First-principles data

formula & space group & functional & G_VRH [GPa] & E_VRH [GPa] & maximum zone-centre phonon frequency ω_max of the modelled cell [cm^-1] & Poisson's ratio (Voigt–Reuss–Hill average) & speed of sound (longitudinal, polycrystalline) [km/s] & isotropic aggregate V_S [km/s] \\
\hline
Cu2HfMg2O8Si & No. 12 & MACE-MPA-0 (machine-learned potential) & 55.19 & 146.2 & 670.1 & 0.324 & 6.154 & 3.137 \\